First-principles data

## tetragonal Au2PtSc3 (P4/mmm)
MACE-MPA-0 (machine-learned potential) results
stiffness matrix element C44: 48.82 GPa
polycrystalline Poisson's ratio ν (Hill average): 0.322
longitudinal wave velocity of the polycrystalline aggregate: 3.803 km/s
aggregate shear-wave velocity V_S: 1.951 km/s
Debye characteristic temperature from elastic data: 243.4 K

## rhombohedral C5HfV4 (R-3m)
SevenNet-l3i5 (machine-learned potential) results
stiffness matrix element C44: 196.8 GPa
polycrystalline Poisson's ratio ν (Hill average): 0.277
longitudinal wave velocity of the polycrystalline aggregate: 8.066 km/s
aggregate shear-wave velocity V_S: 4.478 km/s
Debye characteristic temperature from elastic data: 697.0 K

## double perovskite BiBr6Cs2Na
PBEsol results
stiffness matrix element C44: 5.53 GPa
polycrystalline Poisson's ratio ν (Hill average): 0.290
longitudinal wave velocity of the polycrystalline aggregate: 2.512 km/s
aggregate shear-wave velocity V_S: 1.367 km/s
Debye characteristic temperature from elastic data: 136.6 K

## trigonal Cs2F6Rh (P-3m1)
PBEsol results
stiffness matrix element C44: 8.35 GPa
maximum atom-resolved spin moment: 0.588 μB
polycrystalline Poisson's ratio ν (Hill average): 0.307
longitudinal wave velocity of the polycrystalline aggregate: 2.649 km/s
aggregate shear-wave velocity V_S: 1.398 km/s
Debye characteristic temperature from elastic data: 176.6 K

## rhombohedral BeCd6S3Te4 (R3m)
PET-MAD-S 1.6 (machine-learned potential) results
stiffness matrix element C44: 14.13 GPa
polycrystalline Poisson's ratio ν (Hill average): 0.344
longitudinal wave velocity of the polycrystalline aggregate: 3.626 km/s
aggregate shear-wave velocity V_S: 1.770 km/s
Debye characteristic temperature from elastic data: 192.8 K

## tetragonal BaCl8SrZn2 (I-4)
PET-OMat-S (machine-learned potential) results
stiffness matrix element C44: 10.69 GPa
polycrystalline Poisson's ratio ν (Hill average): 0.331
longitudinal wave velocity of the polycrystalline aggregate: 3.743 km/s
aggregate shear-wave velocity V_S: 1.881 km/s
Debye characteristic temperature from elastic data: 207.5 K

## hexagonal AsC2Hf4In (P-6m2)
PET-OMat-S (machine-learned potential) results
stiffness matrix element C44: 96.05 GPa
polycrystalline Poisson's ratio ν (Hill average): 0.235
longitudinal wave velocity of the polycrystalline aggregate: 4.808 km/s
aggregate shear-wave velocity V_S: 2.829 km/s
Debye characteristic temperature from elastic data: 364.0 K

## A-site-ordered perovskite Cr4Cu3O12Y
r²SCAN results
remark: doubtful
stiffness matrix element C44: 117.0 GPa
maximum atom-resolved spin moment: 1.978 μB
polycrystalline Poisson's ratio ν (Hill average): 0.290
longitudinal wave velocity of the polycrystalline aggregate: 8.162 km/s
aggregate shear-wave velocity V_S: 4.441 km/s
Debye characteristic temperature from elastic data: 696.3 K